Computed values

| compound | symmetry | case | functional | theoretical lowest direct bandgap [eV] | experiment |
|---|---|---|---|---|---|
| CuAu-type In₀.₅Ga₀.₅P | - | (001) in-plane biaxial strain of -1% | AM05 | 1.008 | unstrained In0.5Ga0.5P (alloy, F-43m): band gap = 1.9 eV (298 K, direct, random alloy (disordered Ga/In)) |
| AlBNP | P3m1 | +2.4% equibiaxial strain in (0001), other strain components zero | PW91 | 1.198 | - |
| GaBP2 | R3m | +3.6% shear strain between [0001] and [1-100] | optB88-vdW | 1.242 | - |
| rock-salt RbF | Fm3̄m | under an applied pressure of 1 GPa | GW (G₀W₀@PBE) | 9.283 | RbF (NaCl structure, Fm-3m) at ambient pressure: band gap = 10.3 eV |
| ScGaN2 | R-3m | - | PBEsol | 2.861 | - |
| ordered Sc₀.₅In₀.₅N | P4/mmm | - | GW (G₀W₀@PBE) | 1.513 | - |
| rock-salt NaCl | Fm-3m | - | PBE | 4.996 | band gap = 9.1 eV |
| ordered Ga₀.₅Al₀.₅N | R3m | +1% uniaxial deformation along [11̄00] | HSE06@PBE | 3.933 | - |